Simulation summary

crystal	space group	case	method	electronic DOS in a window of about ±0.2 eV centered on the Fermi energy [states/eV per atom]
Y5CuGa4	P4/mmm, no. 123	(101) face, 13.7 Å film	HSE06 hybrid DFT	0.476